r2SCAN+rVV10 predicts that HgAs2Cl6 (space group C2/c) has a mean Bader basin volume V_Bader of Hg of 33.1 Å³, a mean Bader basin volume V_Bader of As of 18.4 Å³ and a mean Bader basin volume V_Bader of Cl of 31.1 Å³.

DFT-r2SCAN gives PtSbAs (space group P21/c) a mean Bader basin volume V_Bader of Pt of 21.4 Å³, a mean Bader basin volume V_Bader of Sb of 22.4 Å³ and a mean Bader basin volume V_Bader of As of 19.8 Å³.